Computed values

## reaction NiCp(NO)* → Ni(cyclo[CCHCHCHCH])(NO)* + H* on Ni/Si-terminated NiSi(111) precovered with 2.6 Si per nm², 1.16 nm² cell
rev-vdW-DF2 results
remark: this method missed its lab check on clean surfaces' barriers
E_TS − E(gas-phase reactant): -0.58 eV

## gaseous C6F14, name: perfluorohexane
G0W0@ωB97X-D3(BJ)//ωB97X-D3(BJ) results
remark: not checked against measurements
binding energy of occupied level 18 counted down from the HOMO, degenerate levels counted once: 23.5 eV
binding energy of occupied level 19 counted down from the HOMO, degenerate levels counted once: 24.5 eV
binding energy of occupied level 20 counted down from the HOMO, degenerate levels counted once: 25.8 eV
binding energy of occupied level 21 counted down from the HOMO, degenerate levels counted once: 26.9 eV
binding energy of occupied level 22 counted down from the HOMO, degenerate levels counted once: 27.5 eV
binding energy of occupied level 23 counted down from the HOMO, degenerate levels counted once: 39.2 eV

## dissociation of adsorbed CH₃CHC into adsorbed CH₂CHC and H on Pt(111)
rev-vdW-DF2 results
remark: not checked against measurements
ΔE of reaction with adsorbates at infinite separation: 0.14 eV

## OH-terminated α-cristobalite SiO₂(101) bearing 4.9 single Si–OH groups per square nanometer, Ti atom (in C9H17N2O3Ti; bonded to 2 N and C, and to O of the surface) of the adsorbed product of the step O-Ti(C5H5)(NMe2)2* + O3 → O-Ti(NMe2)2(C5H5O3)* (earlier: TiCp(NMe2)3 binds at O-H and loses NMe2 as HNMe2), coverage 0.61 per nm²
r2SCAN+rVV10 results
remark: the product may have lower forms
minimum bond distance r_min(Ti–N): 1.86 Å
largest bonded Ti–N distance: 1.91 Å
d(Ti–C): 2.16 Å
length of the Ti-O bond to the substrate: 1.84 Å
perpendicular height above the outermost heavy atom of the adsorbate-free substrate: 1.5 Å

## the aqueous cleavage of the Si-N bond of Si(NH2)2-NH in the ring Si(NH2)2NH(SiH2NH)3 (a cluster model of silicon nitride) by water (helped by H3PO4), 3 further explicit waters, etchant at 1 mol/L, associative path
ωB97M-V/C-PCM//B3LYP-D4 results
remark: this method missed its lab check; probably overstates the barrier, as another protonated group would leave first; another path, with a much lower barrier, may be taken instead; ωB97M-V's Si-N barriers are far below those from measured etch rates
Gibbs free energy of activation ΔG‡ at 25 °C for the greatest climb from the reactants or any previously reached minimum: 53.3 kJ/mol
log10 of the Eyring rate constant per bond (s⁻¹) at 25 °C and 1 M etchant: 3.5

## amorphous In-Ga-Zn oxide (In:Ga:Zn = 2:2:1), O atom (of a hydroxyl; neighbours Zn at 2.02 Å (which has 4 O), Ga at 2.03 Å (5 O), In at 2.30 Å (6 O); H at 0.971 Å; 0.97 Å from the defect) at interstitial H (charge +1; as a hydroxyl; nearest metals Ga at 2.4 Å, In at 2.5 Å, Ga at 2.5 Å, Zn at 2.6 Å and Ga at 2.9 Å), 1 eV broadening, energy scale calibrated to ZnO's measured peak
r2SCAN with half a core hole results
remark: such values missed their lab check; a learned potential made the glass
O K-edge onset energy (σ = 0.25 Mb): 534.36 eV
O K-edge XAS centroid (528–548 eV): 539.99 eV
1st peak energy in O K-XANES (of 4 peaks): 537.7 eV
O K-edge NEXAFS peak energy (2nd peak out of 4): 539.8 eV
O K-edge absorption peak energy (3rd of 4 peaks): 543.0 eV
oxygen K-edge absorption peak energy (4th of 4 peaks): 546.8 eV

## 3C-SiC (F-43m), B on C's site next to N on C's site, 3C polytype, charge +1, spin 1/2, about Cs symmetry, nucleus: B with 4 Si at 1.91 to 1.98 Å, part of the defect and with the most spin
PBEsol on HSE06 geometries results
a_iso(¹¹B): 7.75 MHz
¹¹B anisotropic hyperfine constant b (A∥ = a + 2b): 16.0 MHz
nuclear quadrupole coupling constant of ¹¹B: 1.37 MHz
atomic spin population (Voronoi partitioning): 0.229 electrons

## reactant complex of the gas-phase protolysis SiH2(N(CH3)2)(OH) + H2O → SiH(N(CH3)2)(OH)2 + H2, singlet
ωB97X-D3(BJ) results
silicon–hydrogen distance for the bond that the reaction cleaves: 1.49 Å
MBO of the Si–H bond that breaks in the reaction: 0.94
hydrogen–oxygen distance for the bond that the reaction cleaves: 0.98 Å
MBO of the H–O bond that breaks in the reaction: 0.97
Si-O internuclear distance for the bond formed in going from reactants to products: 3.29 Å
Mayer bond order of the Si–O bond formed in the reaction: 0.05

## hydroxylated monoclinic ZrO2(001), with 7.5 bridging OH per nm², etch step HBr(g) → Br (on 1 Zr) + H (on 1 O) (HBr splitting its H-Br bond, starting over Zr and O), 1.07 nm² cell
r2SCAN+rVV10 results
remark: not checked against measurements; no saddle was found
activation barrier with respect to the path's initial configuration: 0.00 eV

## Si(111) surface with all other sites capped by H, band of the antisymmetric Si-Cl stretch of Cl bonded to Si (one mode per cell) at the reacting site after the step SiHCl3(g) → SiHCl2* + Cl* (at two neighbouring top atoms (bare Si and bare Si)), 1.2 nm² cell
r2SCAN+rVV10 results
remark: not checked against measurements; the product may have lower forms
I_IR per cell (E ⊥ surface): 2.0 km/mol

## corundum (Al₂O₃), La(Al)-C(O) pair, in its lowest form at each charge
DD-r2SCAN results
remark: not checked against measurements
relaxation volume in charge state 0: 22.1 Å3
formation energy sensitivity to equibiaxial tensile strain in the (001) plane for the defect with charge 0, ∂E_form/∂ε: -641 meV/%
strain sensitivity of the defect formation energy under [100] uniaxial tensile stress, signed minimum over orientations (q = 0): -340 meV/%
rate of change of the formation energy with uniaxial-stress tensile strain along [100], q = 0, highest value over orientations: -120 meV/%

## formation of Ta(SiHCl₂)Cl₄ from TaCl₅ and SiHCl via gas-phase insertion
ωB97X-D3(BJ) results
d(Ta-Cl) for the reacting bond of reactant 1: 2.27 Å
first-reactant Mayer bond order for the Ta–Cl bond that undergoes reaction: 1.22
net charge on the Ta atom in reactant 1 by Hirshfeld partitioning: 0.61 e

## a-GaZnO (Ga:Zn = 1:2), O atom (bonded to 1 Ga and 2 Zn; 3.10 Å from the defect) at an O vacancy (charge 0; the missing O was bonded to 2 Ga and 2 Zn; nearest metals Ga at 1.5 Å, Zn at 1.5 Å, Ga at 1.9 Å, Zn at 2.9 Å and Ga at 3.5 Å)
LAK on r2SCAN geometries results
remark: such values missed their lab check; a learned potential made the glass
C_Q (e²qQ/h) of ¹⁷O: 4.36 MHz

## wurtzite AlN, V(Al)-Si(Al) pair, charge +1, C1 symmetry, local vibrational mode: the only one, mainly a stretch of N-Si
HSE06 at r2SCAN's lattice results
remark: the ground state's spin is unsure; may lie within the host's longitudinal optical band
harmonic vibrational frequency: 939 cm^-1

## reaction between surface-bound Ta(CH₃O)₅(NH₂) and one hydrogen adatom to give Ta(CH₃O)₄(NH₂) and CH₃OH, both adsorbed, on the N-terminated (101̄1) face of epsilon-phase TaN
harmonic transition-state theory on rev-vdW-DF2 results
remark: this method missed its lab check on barriers
common logarithm of the rate constant of the forward reaction in s⁻¹ per site, at 200 °C and unit coverages: -4.8
common logarithm of the rate constant of the forward reaction in s⁻¹ per site, at 300 °C and unit coverages: -1.3
common logarithm of the rate constant of the forward reaction in s⁻¹ per site, at 400 °C and unit coverages: 1.1

## a-InGaO (In:Ga = 2:1), Ga atom (neighbours O at 1.83, 1.84 and 1.88 Å; H at 1.60 Å; nearest metal Ga at 3.10 Å; 1.6 Å from the defect) at an O vacancy holding one H (charge 0; as H on metal; the missing O was bonded to 2 In and 2 Ga; nearest metals Ga at 1.9 Å, Ga at 2.1 Å, In at 2.2 Å, In at 2.6 Å and Ga at 3.4 Å)
r2SCAN results
remark: a learned potential made the glass; the structure isn't a minimum in HSE06; it may ionize in a larger cell; this form is never the stable one in HSE06
s-channel spin population in the atom's projector augmented-wave sphere: 0.017 electrons
spin-up minus spin-down p occupancy of the atom's PAW sphere: 0.023 electrons
d spin density integrated over the atom's PAW sphere: 0.003 electrons